Compound & Symmetry & Theory & Volume [A^3/atom] \\
\hline
In$_2$O$_2$(CO$_3$) & Cm & DFT-r2SCAN & 12.4 \\